formula & symmetry & case & theory & remark & result \\
\hline
polar Pca2₁ phase of Hf$_{0.5}$Zr$_{0.5}$O$_{2}$ with 6.25 cat.% Pr and compensating vacancies on 1.56% of O sites & - & stress-free, one quasi-random Hf15Zr15Pr2O63 cell & DFT-LDA & not checked against measurements & mean optical permittivity 5.28 \\
clean monoclinic HfO$_{2}$(-111) slab & - & O atom (in C12H10Co2O6; bonded to C, and to Hf of the surface; O-C 1.17 Å, O-surface Hf 2.55 Å; one of 2 alike) of reacted dicobalt hexacarbonyl tert-butylacetylene (rearranged), coverage 0.76 per nm² & r2SCAN ΔSCF on r2SCAN+rVV10 geometries & not checked against measurements; other products may be lower & initial-state part of the O 1s shift (relative to O bonded to C in gaseous CCTBA) 0.66 eV \\
gallium(III) antimonide-I & - & antimony vacancy (V$_{\mathrm{Sb}}$), net spin 1 μB at charge 0 and 0 μB at charge -1 & DD-r2SCAN & one charge is never the lowest (negative U); the same atoms are lower as another defect; one vibration describes it poorly; from an extrapolated curve; such values missed their lab check & Huang Rhys factor (charge 0, from the geometry of charge -1) 59 \\
an extra Mn atom in amorphous HfO2 & - & mean over cells' lowest sites & HSE06 on r2SCAN geometries & not checked against measurements; a learned potential made the glass & transition level above valence band (+4/+3) 0.84 eV; transition level above valence band (+3/+2) 1.96 eV \\
amorphous indium-gallium oxide (1:2 In:Ga) & - & O atom (bonded to 1 In and 2 Ga at 1.84 to 2.32 Å), defect-free, quenched sample 3 & LAK on r2SCAN geometries & such values missed their lab check; a learned potential made the glass & quadrupole coupling C_Q of ¹⁷O 4.64 MHz \\
α-quartz SiO2(0001) with 9.7 geminal silanols per nm² & - & one impact of a neutral 50 eV Ar atom, incident along the normal, aimed at a point 0.1 Å from the highest Si atom, on a line that passes 1.36 Å from O at the top and 1.42 Å from O 0.2 Å below the top, slab at 0 K & r2SCAN+rVV10 on r2SCAN geometries & not checked against measurements; one trajectory, not a mean & lasting energy change (of the relaxed slab and whatever left it, at rest, over the untouched slab and the free projectile) 4.28 eV \\
Al(111) (clean surface) & - & ordered monolayer of the thiol C8H18S (R-SH → RS* + ½ H2, R = octyl), 4.15 molecules per nm², 2 per cell & r2SCAN+rVV10 on rev-vdW-DF2 geometries & not checked against measurements; a thicker slab binds a little more weakly & reaction energy per molecule (from the uncoated surface and the gas, negative if favourable) -1.72 eV \\
reaction CuH* + H* → Cu* + H2* on Al/Cu-terminated η2-CuAl(001) (axes b < c < a) & - & - & harmonic transition-state theory on rev-vdW-DF2 & this method missed its lab check on barriers; the saddle is only one stage's, and another may be higher; a lower minimum lies just before the saddle; DFT didn't follow the whole path & log10 of the forward rate constant in s⁻¹ (200 °C, per site at unit coverages) 4.1; log10 of the forward rate constant in s⁻¹ (300 °C, per site at unit coverages) 5.7; log10 of the forward rate constant in s⁻¹ (400 °C, per site at unit coverages) 6.8 \\
α-aluminium oxide & R-3c & nickel interstitial (Ni$_{\mathrm{i}}$), charge +2, spin 1, about S6 symmetry, nucleus: Al with 6 O at 1.82 to 1.98 Å and 1 Ni at 2.24 Å, 2.24 Å from the atom with the most spin, mean of 2 alike & HSE06 hybrid DFT & - & quadrupole coupling eQVzz/h of ²⁷Al -2.05 MHz; field-gradient asymmetry η 0.00; net spin on the atom (in its Voronoi cell) -0.006 electrons; net s spin on the atom (in its PAW sphere) -0.001 electrons; net p spin on the atom (in its PAW sphere) -0.002 electrons; net d spin on the atom (in its PAW sphere) -0.001 electrons \\
a single Au adatom at a B step (with a triangular microfacet) of Zn(0001) & - & - & transition-state theory on RPBE with r2SCAN+rVV10's prefactor & the same calculation in r2SCAN+rVV10 missed its lab check on barriers; the adatom is metastable, as it's lower once it enters or rearranges the surface; only a scale, as the barrier is under 3 kT & rate per path of descending the step by a hop (25 °C) 1.7e+11 s⁻¹; rate per path of descending the step by a hop (100 °C) 2.5e+11 s⁻¹; rate per path of descending the step by a hop (250 °C) 4.1e+11 s⁻¹; rate per path of descending the step by a hop (400 °C) 5.3e+11 s⁻¹ \\
(CH$_{3}$)$_{3}$CNH$_{2}$(ads) → (CH$_{3}$)$_{3}$CNH(ads) + H(ads) on Mo(110) at a Cl precoverage of 8.0 nm⁻² & - & 1.12 nm² cell & RPBE//rev-vdW-DF2 & the layer rearranges into a higher form than its reference, and a lower one may exist & energy of the transition state relative to the gas-phase reactant 2.60 eV; energy of the transition state less that on the clean surface, both relative to the gas 2.05 eV \\
anatase-type TiO$_{2}$ with 4 substitutional P and 1 vacancy, all on the Ti sublattice, per 16-formula-unit cell & - & lowest arrangement found, stress-free, space group P1 & r2SCAN+rVV10 & not checked against measurements & mean bond length of Ti 1.905 Å; effective coordination number of Ti 5; mean bond length of P 1.535 Å; effective coordination number of P 3.9 \\
glassy WO$_{3}$ & - & reaction W-O + H2S → W-SH + H-O of one molecule with one W-O bond, lowest found in a search over such bonds & r2SCAN on r2SCAN+rVV10 geometries & the same calculation in r2SCAN+rVV10 missed its lab check on reaction energies; a learned potential made the glass; its cells are open ones, with large voids; the search is unsure in glasses with a metal; the attacked bond doesn't fully break & reaction energy (from the free gas and the empty glass, negative if favourable) -0.78 eV \\
(10-10)-cut slab of B4 (wurtzite, P63mc) ZnO with 6 cationic layers and vacuum on both sides & - & 2×1 cell, bare, doped with 2 N for O and 1 O vacancy per 34 Å² cell, dopants in the middle layers & PBEsol on r2SCAN+rVV10 geometries & not checked against measurements; unsure, as the film's gap is nearly or fully closed in r2SCAN+rVV10 & solution energy (taking up NH3 and giving off H2O) 2.549 eV per N; magnitude of the change on doping in the vacuum-level step 0.85 eV \\
reactant complex of the gas-phase silylation Ni(acac)2 + SiH2Cl2 → Ni(SiHCl2)(acac) + Hacac & - & triplet; Hacac: acetylacetone (enol), acac: acetylacetonate & ωB97X-V & - & Ni-O distance (bond that the reaction breaks) 1.95 Å; Ni-O Mayer bond order (bond that the reaction breaks) 0.94; H-Si distance (bond that the reaction breaks) 1.47 Å; H-Si Mayer bond order (bond that the reaction breaks) 0.94; Ni-Si distance (bond that the reaction forms) 3.62 Å; Ni-Si Mayer bond order (bond that the reaction forms) 0.00 \\
an O vacancy near the interface of orthorhombic HfO2(100) on amorphous SiO2 & - & 3.0 Å into the amorphous SiO2 from interface 1, at a site bonded to 2 Si & r2SCAN meta-GGA & one site in one model; shallow levels aren't counted & stable charge with the Fermi level at the VBM of orthorhombic HfO2 2 e; stable charge with the Fermi level at the CBM of orthorhombic HfO2 0.00 e \\
gaseous Zn(OAc) & - & name: (acetato)zinc & binary-encounter-Bethe (BEB) theory on G0W0 levels//ωB97X-D3(BJ) & not checked against measurements & electron energy at the peak of the ionization cross section 93 eV \\
the aqueous equilibrium [V(H2O)6]³⁺ + H2PO4⁻ ⇌ [V(H2PO4)(H2O)5]²⁺ + H2O & - & ligand, in any protonation state: phosphate & PBE0-D3(BJ)/SMD//B3LYP-D4 with no outer waters & the same calculation in ωB97M-V/SMD missed its lab check; the method's mean absolute error on like measurements is 10.0 log units & log10 of the binding constant at 25 °C 12.1 \\
Pt(cyclo[CCHCHCHCH])(CH3)3 adsorbed on Pt(111) & - & - & optB88-vdW//rev-vdW-DF2 & the same calculation in rev-vdW-DF2 missed its lab check; an adsorbate's ring lies on the surface, and has nearly left its metal; a pose with a barely broken bond is lower; some starts fell apart, so it may be short-lived & formation energy (against Pt(s), CH4(g) and H2(g)) 6.94 eV \\
the reaction IrCl(CO)3* → Ir(CO)3* + Cl* on Al/Ir-terminated IrAl(110) precovered with 5.9 Cl per nm² & - & 1.02 nm² cell & harmonic transition-state theory on rev-vdW-DF2 & this method missed its lab check on clean surfaces' barriers; the layer rearranges into a higher form than its reference, and a lower one may exist; the barrier may be far too high, as the top wasn't joined to the reactant; no saddle, as the path falls straight to the products; may be too fast, as any rise to the separated fragments isn't counted & log10 of the reaction probability per collision from the gas (300 °C, if the layer doesn't block it) 0.0 \\
H GB diffusion in bcc W (along the Σ3(112)[1-10] STGB) & - & - & DFT (PBEsol) & the same calculation in r2SCAN missed its lab check & activation energy including any defect formation (along [1-10]) 0.55 eV; activation energy including any defect formation (along [11-1]) 0.60 eV; activation energy in the easiest direction minus the bulk's 0.35 eV; activation energy in the easiest direction minus the bulk's, plus the segregation energy -0.33 eV \\
HfZrO$_{4}$ (hafnium zirconate) & Pc & sulfur replacing oxygen (S$_{\mathrm{O}}$), polar orthorhombic phase, Hf and Zr in alternate (001) planes, charge -1, spin 1/2, on the O site with 1 Hf and 2 Zr at a mean 2.11 Å, about C1 symmetry, nucleus: Hf with 7 O at 2.03 to 2.27 Å, 3.42 Å from the atom with the most spin & PBEsol on HSE06 geometries & hardly checked against measurements for such a metal; the isotropic part lacks core polarization & isotropic ¹⁷⁷Hf hyperfine coupling a 6.12 MHz; axial ¹⁷⁷Hf hyperfine coupling b (A∥ = a + 2b) -0.46 MHz \\
baddeleyite (zirconium oxide) & - & chlorine replacing oxygen paired with a fluorine interstitial (Cl$_{\mathrm{O}}$–F$_{\mathrm{i}}$), charge +1, spin 1/2, on the O site with 3 Zr at a mean 2.09 Å, about C1 symmetry, nucleus: Zr with 7 O at 2.04 to 2.36 Å and 1 Cl at 2.92 Å, 2.18 Å from the atom with the most spin & HSE06 hybrid DFT & this charge is never the stable one; the isotropic part lacks core polarization & axial ⁹¹Zr hyperfine coupling b (A∥ = a + 2b) 0.48 MHz \\
Mg replacing Ga near the interface of an amorphous Al$_{2}$O$_{3}$ layer on amorphous InGaZnO$_{4}$ & - & 0.2 Å into the amorphous InGaZnO4 from interface 2, at a site bonded to 5 O & r2SCAN meta-GGA & one site in one model; a metastable level in HSE06; the glass itself may hold the carrier; the same calculation in HSE06 missed its lab check & transition level above valence band of amorphous InGaZnO4 (0/-1) 0.81 eV \\